| compound | space group | system | theory | lowest zone-center optical phonon frequency (negative if imaginary) [1/cm] |
|---|---|---|---|---|
| Cu2AlBS4 | I-4, tetragonal | +0.8% (001) biaxial strain | SevenNet-0 (machine-learned potential) | 80.81 |
| ordered Ti0.25Hf0.75B | Pmm2, orthorhombic | - | HSE06 | 124.6 |